| crystal | system | functional | remark | thermochemical threshold E_th(0 K) [eV] |
|---|---|---|---|---|
| gas-phase dissociative ionization e⁻ + LaCl3(PMe3) → LaCl3 + PMe3⁺ + 2 e⁻ | - | ωB97M-V//ωB97X-D3(BJ) | not checked against measurements | 9.02 |
| gas-phase dissociative ionization e⁻ + VEt3(OH) → VEt2(OH) + C2H5⁺ + 2 e⁻ | - | PBE0-D3(BJ)//ωB97X-D3(BJ) | not checked against measurements | 10.10 |
| the gas-phase ion-pair formation e⁻ + MoO2(NH2)(iPr-amd) → MoO2(NH2)⁻ + iPr-amd⁺ (rearranged) + e⁻ | iPr-amd: N,N'-diisopropylacetamidinato | ωB97M-V//ωB97X-D3(BJ) | not checked against measurements; far from the other functionals | 7.53 |
| gas-phase dissociative ionization e⁻ + La(NMe2)2(OH) → La(NMe2)(OH) + NMe2⁺ (rearranged) + 2 e⁻ | - | ωB97M-V//ωB97X-D3(BJ) | not checked against measurements | 9.16 |
| gas-phase dissociative ionization e⁻ + Cr(C2Me2)(CO)4 → Cr(CO)4 + MeC≡CMe⁺ + 2 e⁻ | C2Me2: 2-butyne | ωB97M-V//ωB97X-D3(BJ) | not checked against measurements | 11.15 |
| gas-phase ion-pair formation e⁻ + SeH(hmds) → SeH⁻ + hmds⁺ (rearranged) + e⁻ | hmds: bis(trimethylsilyl)amido | PBE0-D3(BJ)//ωB97X-D3(BJ) | not checked against measurements | 6.04 |
| gas-phase ion-pair formation e⁻ + SeCl(OSiMe3) → Se(OSiMe3)⁺ + Cl⁻ + e⁻ | - | CCSD(T)//ωB97X-D3(BJ) | not checked against measurements | 7.19 |
| gas-phase ion-pair formation e⁻ + Ru(NH2)(hfac)(CO)2 → Ru(hfac)(CO)2⁺ + NH2⁻ + e⁻ | hfac: hexafluoroacetylacetonato | ωB97M-V//ωB97X-D3(BJ) | not checked against measurements | 9.82 |
| gas-phase ion-pair formation e⁻ + MgPhCl → MgPh⁺ + Cl⁻ + e⁻ | - | B2GP-PLYP-D3(BJ)//ωB97X-D3(BJ) | not checked against measurements | 7.82 |
| gas-phase dissociative ionization e⁻ + SbCl3(py) → SbCl2(py)⁺ + Cl + 2 e⁻ | py: pyridine | B2GP-PLYP-D3(BJ)//ωB97X-D3(BJ) | not checked against measurements | 9.32 |
| the gas-phase dissociative electron attachment e⁻ + IrCp(CO)(NCMe) → IrCp(NCMe)⁻ + CO | NCMe: acetonitrile | B2GP-PLYP-D3(BJ)//ωB97X-D3(BJ) | not checked against measurements | 1.30 |
| gas-phase dissociative ionization e⁻ + Ru(allyl)(CO)2 → Ru(CO)2⁺ + allyl + 2 e⁻ | - | CCSD(T)//ωB97X-D3(BJ) | not checked against measurements | 10.76 |
| reaction YCl2(NiPr2)(g) + e⁻ → YCl(NiPr2)(g) + Cl⁻(g) | - | ωB97M-V//ωB97X-D3(BJ) | not checked against measurements | 1.96 |
| gas-phase dissociative electron attachment e⁻ + VEt3(OH) → VEt3 + OH⁻ | - | B2GP-PLYP-D3(BJ)//ωB97X-D3(BJ) | not checked against measurements | 2.79 |
| gas-phase dissociative ionization e⁻ + TaEtCl4 → TaEtCl3 + Cl⁺ + 2 e⁻ | - | CCSD(T)//ωB97X-D3(BJ) | not checked against measurements | 16.76 |
| gas-phase dissociative electron attachment e⁻ + VH(vinyl)3 → VH(vinyl)2 + C2H3⁻ | - | CCSD(T)//ωB97X-D3(BJ) | not checked against measurements; some of this molecule's thresholds have a large triples correction | 1.72 |
| reaction Cr(CO)5(NH3)(g) + e⁻ → Cr(CO)4(NH3)⁺(g) + CO(g) + 2e⁻ | - | ωB97M-V//ωB97X-D3(BJ) | not checked against measurements; far from the other functionals; the double hybrid and the other functionals disagree; a ground state's spin is unsure | 7.80 |
| the gas-phase dissociative electron attachment e⁻ + La(NEtMe)2(OH) → La(NEtMe)2⁻ + OH | - | r2SCAN-D4//ωB97X-D3(BJ) | not checked against measurements | 4.63 |
| gas-phase dissociative ionization e⁻ + Cu(NMe2) → Cu + NMe2⁺ (rearranged) + 2 e⁻ | - | B2GP-PLYP-D3(BJ)//ωB97X-D3(BJ) | not checked against measurements | 7.66 |
| gas-phase dissociative electron attachment e⁻ + AsCl2(hmds) → AsCl(hmds) + Cl⁻ | hmds: bis(trimethylsilyl)amido | B2GP-PLYP-D3(BJ)//ωB97X-D3(BJ) | not checked against measurements | -0.32 |
| gas-phase dissociative electron attachment e⁻ + Sn(OH)(iPr-amd) → Sn(iPr-amd)⁻ + OH | iPr-amd: N,N'-diisopropylacetamidinato | PBE0-D3(BJ)//ωB97X-D3(BJ) | not checked against measurements | 3.64 |
| gas-phase dissociative electron capture by GeCl3(CF3COCHCOCF3) yielding CF3COCHCOCF3⁻ and neutral GeCl3 | hfac: hexafluoroacetylacetonato | r2SCAN-D4//ωB97X-D3(BJ) | not checked against measurements | -1.30 |
| gas-phase dissociative electron attachment e⁻ + MgCp(vinyl) → MgCp⁻ + C2H3 | - | r2SCAN-D4//ωB97X-D3(BJ) | not checked against measurements | 2.06 |
| gas-phase dissociative electron attachment e⁻ + SeMe(OSiMe3) → SeMe⁻ + OSiMe3 | - | r2SCAN-D4//ωB97X-D3(BJ) | not checked against measurements | 0.96 |